Computed values

Calculations on the gas-phase reaction Cr(mmp)3 → Cr(mmp)2 + mmp (mmp: 1-methoxy-2-methyl-2-propoxo) with r2SCAN-D4//PBE0-D3(BJ) (remark: not checked against measurements) yield a bond dissociation enthalpy (BDE) at 298 K of 327.1 kJ/mol.
Calculations on La at the Hf position in m-HfO2 (charge 0, spin 1/2, about C1 symmetry, nucleus: O with 2 Hf at 2.04 to 2.10 Å, 1 O at 2.10 Å and 1 La at 2.36 Å, with the most spin) with HSE06 yield an isotropic ¹⁷O hyperfine constant A_iso of -56.0 MHz, an axial component of the ¹⁷O hyperfine tensor, (A∥ − A_iso)/2 of -81.0 MHz, a ¹⁷O quadrupolar coupling constant CQ of -8.18 MHz, a quadrupolar asymmetry parameter ηQ of 0.33, an integrated spin magnetization in the atom's Voronoi volume of 0.488 electrons and a Ns↑ − Ns↓ in the atom's PAW sphere of 0.010 electrons.
With transition-state theory on r2SCAN+rVV10, we obtain for bis(ethylcyclopentadienyl)ruthenium adsorbed on a full inhibitor layer of 1,3-dimethylimidazol-2-ylidene (bound by IMe → C5H7N2* + ½ H2; 3.8 per nm²), less one molecule per cell, on bare Ru(0001) slab (10 Pa gas pressure, 1.57 nm² cell) (remark: not checked against measurements; with estimated vibrations) a log10 of the equilibrium fractional coverage of the molecular (non-dissociated) precursor state at 250 °C, ignoring its reactions of -5.4.
Calculations on the reaction C3H7Si* → C3H7* + Si* at a full inhibitor layer of trichloro(propyl)silane (bound by Si(nPr)Cl3 → SiC3H7* + 3 Cl*; 2.0 per nm²) on bare Mo(110) (1.54 nm² cell) with r2SCAN+rVV10 (remark: other bonds change too) yield a Si–C separation at the saddle point for the bond that breaks of 2.34 Å, a lower bound on the saddle-point imaginary frequency of 313 1/cm and an Ea(with ZPE) − Ea(without ZPE) of -0.10 eV.
With DD-RSH-CAM, we obtain for Se at the O position in monoclinic O2Zr (P21/c) (4e Wyckoff site with mixed coordination by zirconium (3) and oxygen (1), ⟨d⟩ = 2.21 Å over all neighbours) (remark: a further charge may be stable) a q_max (stable charge states) of 6 e and a lowest stable charge state of -2 e.
Calculations on aqueous acid attack by H3O⁺ on cluster-modeled SiO2 (Si(OH)F2-OSi(OH)3) with hydrolytic Si-O bond rupture (microsolvated by 3 extra waters, 1 mol/L etchant, associative route, not the most favorable path found) with PBE0-D3(BJ)/SMD//B3LYP-D4 (remark: this method missed its lab check; probably too high, as the hydronium must stay beside the bond) yield an effective activation Gibbs energy at 25 °C (maximum rise above the lowest preceding minimum, reactants included) of 81.7 kJ/mol.
Calculations on B at the Si position neighboring P at the Si position in α-quartz O2Si (charge 0, C1 symmetry, atom: the defect's P, with 4 O as neighbours) with r2SCAN yield a highest local vibrational mode (LVM) frequency with only this atom allowed to move of 889 1/cm, a single-atom vibrational frequency along the axis of intermediate stiffness with all other atoms frozen of 681 1/cm and a single-atom vibrational frequency in the softest direction with all other atoms frozen of 675 1/cm.
Calculations on the reaction Cu(cod)* → Cu(cyclo[CH2CH2CHCHCH2CHCHCH])* + H* on Al-terminated θ-CuAl2(001) (cod: 1,5-cyclooctadiene) with harmonic transition-state theory on optB88-vdW//rev-vdW-DF2 (remark: the same calculation in rev-vdW-DF2 missed its lab check on barriers; the barrier may be too low, as DFT didn't follow the whole path) yield a lg(k_fwd/s⁻¹) at 200 °C of 1.7, a lg(k_fwd/s⁻¹) at 300 °C of 3.9, a lg(k_fwd/s⁻¹) at 400 °C of 5.4 and a common logarithm of the rate constant of the back reaction in s⁻¹ per site, at 300 °C and unit coverages of 3.3.
With harmonic transition-state theory on optB88-vdW//rev-vdW-DF2, we obtain for NH3* + Cl* → NH2* + HCl* on the Si-terminated PtSi(011) surface (b < a < c) (remark: the same calculation in rev-vdW-DF2 missed its lab check on barriers) a log10 of the forward rate constant in s⁻¹ at 200 °C, per site at unit coverages of 2.1, a log10 of the forward rate constant in s⁻¹ at 300 °C, per site at unit coverages of 4.3, a log10 of the forward rate constant in s⁻¹ at 400 °C, per site at unit coverages of 5.8 and a common logarithm of the rate constant of the back reaction in s⁻¹ per site, at 300 °C and unit coverages of 12.3.
Calculations on gaseous CuClBr (name: bromochlorocopper) with B2GP-PLYP-D3(BJ)//ωB97X-D3(BJ) yield a vertical IP of 9.82 eV.
Calculations on 1,3-dimethylimidazol-2-ylidene adsorbed on hydroxylated anatase TiO2(001), with 4.7 terminal OH per nm² (coverage 0.78 per nm², reacted: C5H9N2 (with H from the surface, unbound)) with RPBE-D3//r2SCAN+rVV10 (remark: not checked against measurements; the real surface's reconstruction is left out; other products may be lower) yield a reaction energy for chemisorption from the gas, with reaction at the surface (negative = exothermic) of -2.30 eV.
With LAK on r2SCAN geometries, we obtain for an O atom (bonded to 1 Ga and 3 Zn at 1.86 to 2.20 Å) in amorphous oxide of Ga and Zn in the atomic ratio 1:2 (defect-free, melt-quenched sample 2) (remark: such values missed their lab check; a learned potential made the glass) a nuclear quadrupole coupling constant C_Q of ¹⁷O of -2.39 MHz.
Calculations on the homogeneous gas-phase silylation step WOF4 + Si2H6 → WO(SiH3)F3 + SiH3F with ωB97X-D3(BJ) yield an entropy change of the reaction at 298 K and 1 bar of 17.2 J/(mol K) and a ZPE correction to ΔH_rxn of 1.9 kJ/mol.
Calculations on the CCCC* ⟶ CCC* + C* dissociation on the Si-terminated (111) facet of TiSi2 (C54 phase) with r2SCAN+rVV10//rev-vdW-DF2 (remark: not checked against measurements; the surface itself rearranges) yield a surface reaction energy ΔE, each adsorbate in its own cell of -0.49 eV.
Calculations on the band of the torsion of CH3 bonded to C (mixed with the torsion of CH3 bonded to N; one mode per cell) at the reacting site after the step Hf(NEtMe)4 → Hf(NEtMe)3* + NEtMe* on pristine (0001) face of beta-Si3N4 (1.5 nm² per periodic cell) with PBEsol (remark: such values missed their lab check in r2SCAN+rVV10; the product may have lower forms; less sure, as it couples to atoms that were held) yield an ω_harm of 293 1/cm.
Calculations on the band of the rock of CH3 bonded to C (mixed with the C-C stretch of CH3 bonded to C; N-C stretch of CH2 bonded to C and N; the 2nd highest in wavenumber of 3 such; 3 modes per cell) at the reacting site after the step N-H* + Hf(NEtMe)4 → N-Hf(NEtMe)3* + HNEtMe on AlN(10-10) with all Al on-top sites singly occupied by NH2 and all N on-top sites by H (0.9 nm² per periodic cell) with rev-vdW-DF2 (remark: not checked against measurements; the product may have lower forms) yield an absolute IR intensity A per cell (E-field perpendicular to the surface) of 0.4 km/mol.